HSE06 run on InAl2P2Sb [#44] finished: calculated VBM–CBM gap = 0.91 eV